Relaxed structures from a DFT study of Rh on Si's site at the Frank partial of vacancy type in Si (Fd-3m)

They can include metastable forms and reference structures, such as a clean host or a free molecule. Learned potentials proposed many of the starting structures, and made any amorphous part.

The defect in the dipole's cell (RhSi615, charge +1), relaxed in r2SCAN:
616
Lattice="21.269 -20.057 -2.2998 19.0102 20.057 1.6686 0 0 15.3992" pbc="T T T"
Si 34.014 -6.039 -0.556
Si 34.004 -3.641 -0.561
Si 29.526 -3.161 -0.56
Si 36.244 -2.79 -0.583
Si 36.223 -0.396 -0.593
Si 31.834 -7.03 -0.514
Si 22.994 -13.391 -0.356
Si 23.025 -11.04 -0.365
Si 29.71 -10.6 -0.44
Si 25.252 -10.173 -0.394
Si 25.282 -7.817 -0.4
Si 20.744 -7.299 -0.363
Si 27.465 -6.823 -0.437
Si 20.737 -4.993 -0.367
Si 27.482 -4.456 -0.422
Si 16.35 -4.167 -0.354
Si 22.942 -4.223 -0.378
Si 18.625 -1.138 -0.394
Si 18.428 -17.278 -0.316
Si 20.704 -16.528 -0.332
Si 20.737 -14.177 -0.331
Si 16.194 -13.309 -0.287
Si 16.203 -10.947 -0.287
Si 18.487 -10.337 -0.326
Si 18.503 -8.019 -0.34
Si 14.024 -6.874 -0.293
Si 14.042 -4.539 -0.335
Si 22.824 -1.944 -0.34
Si 24.944 -1.109 -0.276
Si 24.779 1.155 -0.254
Si 11.764 -9.704 -0.186
Si 11.733 -7.316 -0.159
Si 7.358 -6.05 -0.079
Si 27.032 1.391 -0.117
Si 7.391 -3.633 -0.038
Si 9.662 -2.883 -0.046
Si 0.553 0.389 0.039
Si 2.807 -0.384 0.053
Si 7.312 0.438 0.135
Si 9.551 -0.348 0.243
Si 13.197 -1.363 1.261
Si 32.831 -0.432 1.342
Si 39.678 -0.382 1.322
Si 37.423 0.394 1.311
Si 30.619 0.493 1.272
Si 30.685 -6.296 1.421
Si 30.655 -3.842 1.408
Si 32.848 -2.871 1.372
Si 15.477 -1.136 1.413
Si 30.628 3.012 1.418
Si 32.911 3.694 1.401
Si 32.926 6.108 1.428
Si 26.368 -13.263 1.541
Si 26.394 -10.887 1.527
Si 28.574 -9.887 1.491
Si 28.599 -7.497 1.487
Si 24.143 -7.119 1.53
Si 24.16 -4.781 1.534
Si 26.347 -3.761 1.5
Si 19.653 -1.922 1.533
Rh 28.288 0.155 1.511
Si 15.453 1.129 1.511
Si 28.559 7.369 1.505
Si 28.524 9.756 1.528
Si 21.855 -17.291 1.59
Si 24.115 -16.494 1.577
Si 17.322 -14.117 1.631
Si 24.139 -14.131 1.566
Si 19.6 -13.419 1.599
Si 19.629 -11.078 1.595
Si 21.885 -10.309 1.565
Si 15.118 -10.083 1.647
Si 21.912 -7.973 1.557
Si 15.114 -7.739 1.627
Si 17.406 -7.237 1.588
Si 17.429 -4.939 1.571
Si 19.65 -4.227 1.56
Si 12.971 -3.648 1.588
Si 26.367 -1.409 1.552
Si 21.806 -1.158 1.576
Si 21.758 1.144 1.642
Si 17.564 1.948 1.579
Si 23.973 4.18 1.633
Si 26.279 4.56 1.632
Si 19.572 5.003 1.649
Si 26.275 6.903 1.606
Si 21.794 8.038 1.642
Si 21.803 10.357 1.647
Si 24.084 10.979 1.614
Si 24.095 13.341 1.628
Si 12.843 -10.626 1.724
Si 23.91 1.904 1.717
Si 17.372 4.226 1.665
Si 12.78 4.419 1.734
Si 19.555 7.31 1.666
Si 14.994 7.805 1.712
Si 15.02 10.166 1.723
Si 17.249 11.041 1.69
Si 17.273 13.394 1.697
Si 19.529 14.184 1.671
Si 19.553 16.535 1.684
Si 21.828 17.289 1.67
Si 8.415 -6.989 1.83
Si 10.661 -6.361 1.791
Si 10.666 -3.943 1.837
Si 12.804 6.798 1.756
Si 10.552 10.611 1.79
Si 3.971 -3.552 1.918
Si 6.244 -2.802 1.904
Si 10.697 3.143 1.933
Si 6.229 3.656 1.939
Si 6.239 6.05 1.913
Si 8.418 7.052 1.881
Si 6.191 -0.389 2.034
Si 3.949 0.404 1.99
Si 3.991 2.797 1.952
Si 10.572 0.677 2.225
Si 12.621 -0.116 3.129
Si 36.297 -0.396 3.229
Si 34.062 0.416 3.218
Si 31.849 -7.051 3.322
Si 34.026 -6.049 3.286
Si 34.028 -3.652 3.277
Si 36.263 -2.79 3.256
Si 34.031 2.834 3.312
Si 36.303 3.574 3.288
Si 29.712 -10.602 3.409
Si 27.459 -6.813 3.42
Si 27.461 -4.44 3.425
Si 29.509 -3.154 3.389
Si 16.481 -1.898 3.355
Si 18.63 -1.137 3.445
Si 29.49 -0.637 3.37
Si 14.242 1.586 3.431
Si 29.655 4.02 3.384
Si 29.636 6.43 3.413
Si 31.881 7.044 3.371
Si 18.435 -17.277 3.538
Si 20.709 -16.526 3.52
Si 20.74 -14.176 3.52
Si 22.995 -13.389 3.495
Si 23.025 -11.038 3.486
Si 18.489 -10.335 3.524
Si 25.252 -10.17 3.456
Si 18.508 -8.016 3.51
Si 25.279 -7.814 3.454
Si 20.749 -7.294 3.485
Si 20.748 -4.987 3.48
Si 14.044 -4.539 3.514
Si 16.352 -4.166 3.494
Si 22.954 -4.217 3.463
Si 22.879 -1.934 3.47
Si 25.026 -1.138 3.466
Si 18.58 1.163 3.502
Si 27.373 1.206 3.498
Si 20.727 1.931 3.549
Si 27.381 3.59 3.513
Si 25.186 7.771 3.531
Si 25.178 10.118 3.53
Si 27.449 10.681 3.47
Si 16.194 -13.311 3.564
Si 16.207 -10.949 3.564
Si 14.025 -6.873 3.557
Si 25.037 1.116 3.593
Si 13.983 3.869 3.632
Si 20.672 4.237 3.564
Si 16.173 4.819 3.601
Si 22.89 4.957 3.553
Si 16.164 7.146 3.627
Si 22.898 7.257 3.56
Si 18.39 7.994 3.597
Si 18.403 10.327 3.608
Si 20.656 11.098 3.578
Si 20.679 13.437 3.589
Si 16.125 14.135 3.626
Si 22.956 14.141 3.562
Si 16.139 16.5 3.629
Si 18.399 17.298 3.612
Si 11.765 -9.702 3.665
Si 11.734 -7.315 3.691
Si 11.665 7.492 3.694
Si 11.698 9.884 3.698
Si 13.877 10.886 3.655
Si 13.897 13.265 3.656
Si 7.358 -6.048 3.771
Si 7.39 -3.632 3.812
Si 9.661 -2.882 3.804
Si 9.56 6.32 3.804
Si 2.806 -0.383 3.903
Si 0.553 0.39 3.887
Si 7.365 2.873 3.867
Si 9.55 3.889 3.852
Si 7.309 0.438 3.985
Si 9.548 -0.348 4.093
Si 13.2 -1.364 5.109
Si 33.012 -0.438 5.136
Si 30.812 0.381 5.106
Si 30.733 -3.912 5.248
Si 32.908 -2.875 5.209
Si 39.685 -0.382 5.177
Si 37.436 0.395 5.169
Si 28.575 -9.886 5.339
Si 28.608 -7.497 5.334
Si 30.719 -6.338 5.258
Si 15.481 -1.136 5.259
Si 30.643 2.93 5.269
Si 32.904 3.674 5.255
Si 32.932 6.092 5.28
Si 21.854 -17.291 5.444
Si 24.115 -16.494 5.429
Si 24.139 -14.131 5.417
Si 26.368 -13.262 5.391
Si 19.624 -11.085 5.445
Si 26.395 -10.886 5.377
Si 21.877 -10.32 5.416
Si 21.897 -7.989 5.409
Si 17.407 -7.236 5.436
Si 24.121 -7.149 5.386
Si 17.432 -4.937 5.418
Si 24.119 -4.823 5.394
Si 19.655 -4.224 5.405
Si 26.301 -3.88 5.383
Si 12.972 -3.649 5.437
Si 19.672 -1.919 5.362
Si 21.831 -1.155 5.391
Si 15.454 1.129 5.358
Si 21.804 1.145 5.445
Si 17.565 1.948 5.42
Si 26.286 4.523 5.431
Si 26.287 6.875 5.429
Si 28.563 7.37 5.353
Si 28.526 9.755 5.379
Si 17.321 -14.121 5.482
Si 19.597 -13.423 5.45
Si 15.116 -10.085 5.496
Si 15.115 -7.741 5.475
Si 26.106 -1.585 5.473
Si 23.973 1.892 5.491
Si 17.372 4.226 5.511
Si 23.981 4.17 5.462
Si 19.572 5.003 5.492
Si 19.555 7.31 5.513
Si 21.793 8.038 5.487
Si 21.802 10.358 5.495
Si 17.249 11.041 5.539
Si 24.083 10.983 5.46
Si 24.093 13.345 5.477
Si 17.273 13.394 5.545
Si 19.529 14.186 5.52
Si 19.553 16.536 5.532
Si 21.828 17.29 5.519
Si 12.842 -10.633 5.572
Si 10.661 -6.36 5.641
Si 12.779 4.42 5.583
Si 12.803 6.798 5.604
Si 14.993 7.806 5.561
Si 15.02 10.167 5.572
Si 10.559 10.598 5.63
Si 8.415 -6.989 5.679
Si 10.666 -3.942 5.686
Si 27.774 0.079 5.704
Si 8.418 7.05 5.731
Si 3.97 -3.551 5.769
Si 6.242 -2.801 5.755
Si 3.944 0.404 5.843
Si 3.99 2.797 5.803
Si 10.697 3.143 5.782
Si 6.228 3.656 5.79
Si 6.239 6.05 5.764
Si 6.188 -0.389 5.886
Si 10.572 0.676 6.074
Si 29.718 -0.684 6.906
Si 12.623 -0.117 6.977
Si 34.032 -6.052 7.14
Si 34.042 -3.656 7.132
Si 36.274 -2.79 7.111
Si 36.314 -0.396 7.098
Si 34.088 0.41 7.085
Si 36.302 3.572 7.14
Si 31.859 -7.062 7.179
Si 29.59 -3.155 7.153
Si 16.492 -1.896 7.197
Si 34.034 2.827 7.165
Si 29.634 3.994 7.216
Si 31.876 7.036 7.217
Si 22.994 -13.39 7.346
Si 23.026 -11.038 7.337
Si 29.713 -10.603 7.259
Si 25.255 -10.168 7.307
Si 25.288 -7.81 7.303
Si 20.737 -7.302 7.337
Si 27.477 -6.807 7.271
Si 20.731 -4.995 7.333
Si 27.509 -4.432 7.281
Si 16.353 -4.164 7.341
Si 22.93 -4.223 7.322
Si 22.777 -1.941 7.349
Si 18.645 -1.138 7.281
Si 18.599 1.162 7.331
Si 14.241 1.586 7.276
Si 29.634 6.411 7.254
Si 27.448 10.681 7.317
Si 18.428 -17.278 7.393
Si 20.704 -16.528 7.373
Si 20.737 -14.178 7.372
Si 16.185 -13.319 7.413
Si 16.2 -10.956 7.413
Si 18.482 -10.341 7.374
Si 18.498 -8.023 7.36
Si 14.026 -6.873 7.405
Si 14.045 -4.538 7.363
Si 24.885 -1.12 7.388
Si 20.752 1.928 7.362
Si 27.333 3.676 7.381
Si 20.673 4.234 7.405
Si 16.174 4.819 7.449
Si 22.889 4.951 7.386
Si 22.901 7.252 7.399
Si 25.188 7.765 7.357
Si 18.39 7.994 7.444
Si 25.178 10.114 7.368
Si 20.656 11.099 7.426
Si 20.678 13.438 7.439
Si 22.955 14.142 7.411
Si 11.765 -9.704 7.513
Si 11.735 -7.316 7.54
Si 24.886 1.145 7.479
Si 13.984 3.869 7.481
Si 16.163 7.147 7.476
Si 11.667 7.491 7.544
Si 11.7 9.883 7.548
Si 18.403 10.327 7.457
Si 13.878 10.885 7.505
Si 13.901 13.263 7.506
Si 16.128 14.135 7.477
Si 16.143 16.499 7.479
Si 18.402 17.298 7.463
Si 7.357 -6.048 7.62
Si 27.168 1.372 7.586
Si 7.389 -3.632 7.662
Si 9.661 -2.882 7.654
Si 0.545 0.389 7.749
Si 7.366 2.873 7.717
Si 9.551 3.888 7.702
Si 9.561 6.319 7.654
Si 2.8 -0.384 7.76
Si 7.309 0.438 7.836
Si 9.55 -0.348 7.944
Si 30.706 0.372 8.886
Si 13.21 -1.364 8.957
Si 32.937 -0.428 8.969
Si 39.672 -0.382 9.045
Si 37.415 0.394 9.047
Si 30.714 -6.327 9.103
Si 30.727 -3.896 9.077
Si 32.899 -2.867 9.052
Si 15.492 -1.135 9.105
Si 30.614 2.919 9.108
Si 32.882 3.663 9.099
Si 32.921 6.083 9.127
Si 26.368 -13.264 9.241
Si 26.396 -10.888 9.227
Si 28.576 -9.89 9.19
Si 28.612 -7.501 9.184
Si 24.121 -7.148 9.232
Si 24.12 -4.822 9.238
Si 26.307 -3.876 9.217
Si 19.629 -1.923 9.23
Si 15.46 1.13 9.198
Si 28.558 7.366 9.196
Si 28.526 9.753 9.225
Si 21.854 -17.292 9.294
Si 24.115 -16.495 9.279
Si 17.31 -14.127 9.331
Si 24.139 -14.132 9.267
Si 19.59 -13.428 9.3
Si 19.62 -11.089 9.295
Si 21.875 -10.323 9.265
Si 15.111 -10.09 9.345
Si 21.895 -7.991 9.257
Si 15.11 -7.745 9.326
Si 17.4 -7.24 9.287
Si 17.422 -4.943 9.27
Si 19.641 -4.228 9.259
Si 12.973 -3.647 9.287
Si 26.07 -1.585 9.326
Si 21.773 -1.153 9.273
Si 21.721 1.147 9.315
Si 17.573 1.947 9.253
Si 23.953 4.191 9.319
Si 26.25 4.589 9.29
Si 19.573 5.001 9.338
Si 26.269 6.919 9.283
Si 21.794 8.037 9.329
Si 21.802 10.356 9.341
Si 24.084 10.977 9.305
Si 24.094 13.34 9.324
Si 12.837 -10.636 9.421
Si 23.862 1.918 9.377
Si 17.374 4.224 9.359
Si 12.782 4.418 9.434
Si 19.556 7.309 9.359
Si 14.995 7.805 9.412
Si 15.021 10.166 9.424
Si 17.249 11.041 9.39
Si 17.273 13.394 9.398
Si 19.529 14.185 9.372
Si 19.552 16.536 9.386
Si 21.827 17.289 9.372
Si 8.416 -6.988 9.528
Si 10.662 -6.36 9.489
Si 10.668 -3.941 9.535
Si 12.805 6.798 9.455
Si 10.564 10.591 9.485
Si 3.97 -3.554 9.619
Si 6.242 -2.802 9.605
Si 27.695 0.108 9.576
Si 10.699 3.142 9.632
Si 6.228 3.655 9.64
Si 6.239 6.049 9.613
Si 8.418 7.049 9.581
Si 6.188 -0.39 9.736
Si 3.944 0.403 9.695
Si 3.99 2.796 9.653
Si 10.58 0.675 9.924
Si 29.642 -0.671 10.736
Si 12.634 -0.114 10.825
Si 31.851 -7.054 11.026
Si 34.023 -6.044 10.991
Si 34.024 -3.646 10.984
Si 29.569 -3.145 10.984
Si 36.257 -2.789 10.964
Si 36.239 -0.395 10.964
Si 33.973 0.404 10.956
Si 34.004 2.822 11.016
Si 36.282 3.565 10.991
Si 29.714 -10.605 11.108
Si 25.285 -7.811 11.149
Si 27.473 -6.808 11.116
Si 27.5 -4.432 11.123
Si 16.479 -1.899 11.058
Si 14.258 1.586 11.126
Si 29.612 3.995 11.058
Si 29.625 6.412 11.102
Si 31.868 7.033 11.064
Si 18.423 -17.28 11.238
Si 20.701 -16.53 11.22
Si 20.735 -14.179 11.219
Si 22.993 -13.391 11.194
Si 23.025 -11.039 11.185
Si 18.479 -10.344 11.224
Si 25.254 -10.17 11.155
Si 18.496 -8.025 11.209
Si 20.736 -7.304 11.186
Si 20.729 -4.998 11.181
Si 14.041 -4.541 11.214
Si 16.348 -4.167 11.194
Si 22.929 -4.225 11.168
Si 22.762 -1.945 11.207
Si 18.626 -1.138 11.153
Si 24.87 -1.121 11.246
Si 18.555 1.162 11.191
Si 20.694 1.935 11.23
Si 27.305 3.724 11.218
Si 22.873 4.969 11.244
Si 25.179 7.779 11.22
Si 25.175 10.123 11.225
Si 27.447 10.682 11.165
Si 16.177 -13.323 11.262
Si 16.196 -10.959 11.262
Si 14.023 -6.875 11.255
Si 24.816 1.145 11.327
Si 13.986 3.868 11.332
Si 20.66 4.241 11.262
Si 16.177 4.817 11.299
Si 16.166 7.145 11.327
Si 22.891 7.267 11.253
Si 18.393 7.991 11.295
Si 18.403 10.325 11.308
Si 20.657 11.095 11.276
Si 20.678 13.435 11.289
Si 16.127 14.136 11.331
Si 22.956 14.138 11.261
Si 16.142 16.5 11.337
Si 18.4 17.298 11.318
Si 11.761 -9.705 11.361
Si 11.732 -7.317 11.389
Si 27.086 1.435 11.377
Si 11.668 7.489 11.396
Si 11.702 9.879 11.402
Si 13.879 10.885 11.358
Si 13.901 13.264 11.362
Si 7.358 -6.05 11.47
Si 7.391 -3.633 11.511
Si 9.662 -2.883 11.503
Si 9.562 6.318 11.503
Si 2.801 -0.385 11.612
Si 0.545 0.388 11.603
Si 7.367 2.872 11.566
Si 9.552 3.888 11.551
Si 7.313 0.437 11.683
Si 9.553 -0.348 11.791
Si 13.201 -1.362 12.81
Si 30.482 0.393 12.811
Si 30.701 -3.886 12.923
Si 32.868 -2.866 12.909
Si 32.789 -0.43 12.867
Si 39.657 -0.384 12.889
Si 37.39 0.392 12.889
Si 32.858 3.658 12.949
Si 28.575 -9.891 13.036
Si 28.606 -7.504 13.031
Si 30.701 -6.32 12.951
Si 15.48 -1.137 12.963
Si 30.572 2.937 12.97
Si 32.909 6.08 12.977
Si 28.552 7.37 13.044
Si 21.854 -17.291 13.14
Si 24.115 -16.495 13.127
Si 24.138 -14.132 13.116
Si 19.591 -13.427 13.148
Si 26.368 -13.264 13.089
Si 19.621 -11.087 13.143
Si 26.394 -10.889 13.075
Si 21.876 -10.321 13.114
Si 21.897 -7.988 13.106
Si 17.402 -7.24 13.137
Si 24.125 -7.145 13.08
Si 17.424 -4.942 13.12
Si 24.123 -4.816 13.084
Si 19.645 -4.229 13.11
Si 26.313 -3.866 13.065
Si 12.971 -3.648 13.137
Si 19.64 -1.923 13.091
Si 21.789 -1.153 13.141
Si 15.459 1.129 13.062
Si 17.571 1.947 13.128
Si 26.265 6.917 13.143
Si 28.522 9.756 13.074
Si 17.311 -14.126 13.178
Si 15.112 -10.089 13.194
Si 15.11 -7.744 13.175
Si 26.09 -1.568 13.164
Si 21.686 1.146 13.165
Si 23.812 1.935 13.218
Si 17.372 4.225 13.214
Si 23.946 4.203 13.17
Si 26.246 4.582 13.16
Si 19.571 5.002 13.198
Si 19.555 7.309 13.215
Si 21.793 8.037 13.19
Si 21.802 10.356 13.196
Si 17.249 11.04 13.241
Si 24.083 10.978 13.162
Si 24.094 13.341 13.177
Si 19.529 14.183 13.223
Si 19.551 16.535 13.238
Si 21.827 17.287 13.223
Si 12.836 -10.633 13.27
Si 10.661 -6.361 13.34
Si 12.782 4.419 13.284
Si 12.804 6.798 13.308
Si 14.995 7.805 13.263
Si 15.02 10.166 13.276
Si 10.56 10.597 13.334
Si 17.272 13.394 13.25
Si 8.415 -6.99 13.379
Si 10.666 -3.943 13.386
Si 27.603 0.256 13.359
Si 8.42 7.048 13.43
Si 3.972 -3.554 13.469
Si 6.244 -2.802 13.454
Si 3.952 0.403 13.541
Si 3.992 2.796 13.502
Si 10.698 3.143 13.482
Si 6.23 3.655 13.489
Si 6.24 6.049 13.463
Si 6.194 -0.39 13.584
Si 10.574 0.677 13.774
Si 12.623 -0.115 14.678
Si 29.379 -0.695 14.803
Si 33.945 0.405 14.795
Si 36.284 3.565 14.835
Si 16.478 -1.898 14.909
Si 34.004 2.825 14.857
Si 29.603 4.012 14.918
Si 31.866 7.035 14.914
Si 14.244 1.585 14.98
Si 29.615 6.425 14.953
Si 27.448 10.679 15.017
Si 18.579 1.162 15.06
Si 20.726 1.932 15.112
Si 27.305 3.695 15.091
Si 20.668 4.238 15.118
Si 22.884 4.959 15.112
Si 22.896 7.258 15.112
Si 25.185 7.77 15.083
Si 18.391 7.993 15.147
Si 25.176 10.118 15.08
Si 20.657 11.096 15.128
Si 20.679 13.436 15.139
Si 22.957 14.139 15.112
Si 13.984 3.868 15.182
Si 16.174 4.818 15.152
Si 16.165 7.145 15.177
Si 11.665 7.496 15.248
Si 18.404 10.326 15.158
Si 13.875 10.889 15.209
Si 13.892 13.269 15.213
Si 16.122 14.137 15.181
Si 16.131 16.501 15.187
Si 18.393 17.296 15.168
Si 11.695 9.89 15.255
Si 7.367 2.873 15.416
Si 9.551 3.889 15.401
Si 9.561 6.321 15.355
